DFT results

| crystal | space group | system | theory | calculated E_gap [eV] |
|---|---|---|---|---|
| OsGa3 | P42/mnm | - | HISS | 1.3 |
| Rb2PdF5 | P4/mmm | +2.4% biaxial strain in the (100) plane | r²SCAN+SOC | 0.0 |
| NaAgGa2S2Te2 | C2, no. 5 | using the NaAgAl2S2Te2 cell parameters | DD-RSH-CAM | 2.6 |
| ordered Cd0.75Zn0.25Se | R3m, no. 160 | - | HSE12s | 1.7 |
| ordered In0.5Ga0.5Te | P3m1, no. 156 | - | HSE06+D3(BJ) | 0.7 |
| NbRh3Al2 | P4/mmm | on the lattice of NbRh3Ga2 | HSE | 0.0 |
| HfZrS3Se | Pm, no. 6 | uniaxial strain ∥ [001]: +2%, transverse dimensions constant | r²SCAN+D3(BJ) | 1.1 |
| BaLu2O4 | Fd-3m, no. 227 | - | r²SCAN50 | 7.6 |
| Nb2MoRu4Cu | P4/mmm | on the lattice of Nb2MoRu4Ag | HSE | 0.0 |
| MnPt5 | Cmmm, no. 65 | (010) biaxial strain, ε = -2% | SCAN+rVV10 | 0.0 |
| MoZnSb | I4mm | - | GGA-PBEsol | 0.0 |
| Ga8PAs3Sb4 | R3m | on the lattice of Al8PAs3Sb4 | GGA-PBEsol | 0.0 |